When tetragonal Pd2NiGa (P4/mmm) is calculated with GGA-PBEsol, the lowest optical phonon at the zone centre (negative if imaginary) is 107.6 cm⁻¹. We ran MS1 on half-Heusler CoNbSb (F-43m) and found that its volume is 17 Å³ per atom. We ran r²SCAN on orthorhombic ordered Mg0.5Cd0.5Te (Pmn2_1) and found that its volume is 35 Å³ per atom. When tetragonal LiMnBr4 (I-4) is calculated with HSE, the magnetic moment is 0.0 μB per atom.